First-principles data

r²SCAN run on YOF, Fe migration by the interstitial mechanism, rhombohedral, charge +1, unpaired electrons: 3 (remark: this method missed its lab check) finished: energy barrier for diffusion within the (0 0 1) plane = 2.53 eV
r2SCAN on a learned potential's paths run on L12 Ni3Pt (Pm-3m), Ni vacancy hopping, path: the easiest finished: activation energy for migration = 1.06 eV
r²SCAN run on ordered zinc-blende In0.5Ga0.5As, Ni interstitial migration, net charge 0 finished: migration barrier in all three dimensions = 0.53 eV
HSE06 run on diamond-cubic carbon, Br interstitial migration, singly negative (remark: r2SCAN's barrier changed by +0.36 eV from the smaller supercell to the larger, so it may not be converged in the cell's size) finished: energy barrier for three-dimensional migration = 5.75 eV